a-In–Ga–Zn–O with cation ratio In:Ga:Zn = 3:1:1, O atom (bonded to 3 In; 2.37 Å from the defect) at an O vacancy (charge +2; the missing O was bonded to 1 In, 1 Ga and 1 Zn; nearest metals In at 2.1 Å, Ga at 2.1 Å, Zn at 2.4 Å, In at 3.2 Å and Ga at 3.3 Å) | HSE06 on r²SCAN geometries (remark: such values missed their lab check; a learned potential made the glass) | electric quadrupole coupling constant C_Q of the O-17 nucleus: 5.23 MHz